{"compound": "amorphous multicomponent oxide with In, Ga and Zn cations in a mole ratio of 10:1:1", "system": "In atom (with a share of the trapped electrons; neighbours O at 2.16, 2.19, 2.22 and 2.28 Å; nearest metal In at 2.95 Å; 2.94 Å from the defect) at interstitial H (charge -1; as a hydroxyl; nearest metals In at 2.4 Å, In at 2.5 Å, In at 2.7 Å, In at 2.9 Å and Ga at 3.2 Å)", "method": "HSE06 ΔSCF on r2SCAN geometries", "remark": "not checked against measurements; a learned potential made the glass; it may ionize in a larger cell; metals trap two of the electrons, and in HSE06 such forms are almost never as stable as charge +1; includes a lasting rearrangement of the glass; without the cell's charged background, about 0.2 eV higher per unit of positive charge", "core-level In 3d binding-energy shift (relative to its element's mean in the defect-free film) [eV]": -0.51}